Calculated properties

1. inward hopping of O atoms at the Al3Sc(111) surface with Al/Sc termination, 1.1 O atoms/nm², from its most stable site up to 2.15 Å deep to that 2.15 to 4.3 Å deep: RPBE + harmonic transition-state theory on rescaled rev-vdW-DF2 geometries and vibrations (remark: not checked against measurements) log10 of the rate constant in s⁻¹ (200 °C) 8.5, log10 of the rate constant in s⁻¹ (300 °C) 9.3, log10 of the rate constant in s⁻¹ (400 °C) 9.8
2. one N atom replacing one O atom in amorphous In-Ga-Zn oxide (In:Ga:Zn atomic ratio 5:1:6), at an O site originally bonded to Ga at 1.82 Å, In at 2.15 Å, In at 2.16 Å, Fermi level at the conduction band minimum, against ½N2 and ½O2: DD-PBE0 (remark: a learned potential made the glass; not checked against measurements, and a related check on crystals missed; one site in one model; may include the glass's own relaxation) formation energy (charge +1) 4.89 eV, formation energy (charge -1) 3.91 eV
3. clean Si(001)-(2×1) surface, band of the Ge-H stretch of GeH bonded to B, Ge and two Si (one mode per cell) at the reacting site after the step BH3(g) → BH2* + H* (at the two atoms of one dimer (bare Ge and bare Ge)), 2.4 nm² cell: r2SCAN+rVV10 (remark: not checked against measurements; this method's intensities are noisy on Si and Ge, and weak ones by twofold or more; the product may have lower forms) infrared intensity (per cell, field normal to the surface) 10 km/mol
4. OH-covered a-SiO2 with 4.1 OH nm⁻², reaction O-H* + O-Si(OEt)3* → (O)2Si(OEt)2* + EtOH (later ligand exchange; following O-H* + Si(OEt)4 → O-Si(OEt)3* + EtOH; the grafted Si is bonded to one O of the surface), 1.45 nm² cell: ωB97M-V//r2SCAN+rVV10 with a CCSD(T) cluster correction (remark: r2SCAN+rVV10 missed its lab check on barriers; one patch of a glass that a learned potential made) activation barrier 1.41 eV, reverse barrier (from the adsorbed products) 0.90 eV